Simulation summary

## Mg$_3$B$_7$ [P6/m, hexagonal]
r2SCAN results
volume: 9.9 Å³/atom

## TiPtSi [F-43m]
r2SCANh results
volume: 16.7 Å³/atom